First-principles data

HSE06@PBE gives BiCaLi in F4̄3m, No. 216 a computed Eg of 2.01 eV.
PBEsol gives a sheet of InGaSe2 a computed Eg of 1.63 eV.
HSE06 gives TaLaO₄ in Cmmm, No. 65 a computed Eg of 3.55 eV.
PBE+D3(BJ) gives Mo₂SSe₃ in P3̄m1, No. 164 (biaxial ε∥ = +0.75%, (0001) plane) a computed Eg of 0.42 eV.
GW (G₀W₀@PBE) predicts that wurtzite MgTe (biaxial ε∥ = +4.5%, (101̄0) plane) has a computed Eg of 3.14 eV. In the lab, unstrained MgTe (β, wurtzite, P63mc) shows a band gap of 3.49 eV (direct).
PBE predicts that AlScLa₂O₆ in P4/mmm, No. 123 has a computed Eg of 2.96 eV.
GW (G₀W₀@PBEsol) predicts that GaAl₃P₄ in P4̄3m, No. 215 (biaxial ε∥ = +0.8%, (111) plane) has a computed Eg of 2.15 eV.
r2SCAN predicts that In₄PAs₃ in P4̄3m, No. 215 (-0.8% [111] uniaxial strain) has a computed Eg of 0.28 eV.
HSE06@PBE predicts that BaTlSiH in P3m1 has a computed Eg of 0.38 eV.
GW (G₀W₀@PBEsol) predicts that Li2TaNbS6 in R3 has a computed Eg of 1.46 eV.
HSEsol predicts that rutile SnO₂ in P4₂/mnm, No. 136 (biaxial ε∥ = +2%, (001) plane) has a computed Eg of 2.09 eV. Experimentally, unstrained SnO2 (rutile, P42/mnm) has a band gap of 3.5 eV.
rSCAN gives ScBN2 in R3m (on the lattice of InBN2) a computed Eg of 2.71 eV.
HSE06 predicts that TiGe in F4̄3m, No. 216 has a computed Eg of 0.57 eV.
HSE06@PBE predicts that LiBiF6 in R-3 has a computed Eg of 5.06 eV.
HSE06 predicts that a sheet of CrSBr (+2.4% uniaxial strain in its plane, at right angles to a shortest lattice vector, other dimensions held) has a computed Eg of 1.64 eV.
r2SCAN+rVV10 predicts that Al₂GaInSb₄ in P4̄m2, No. 115 (+2% [110] uniaxial strain) has a computed Eg of 0.57 eV.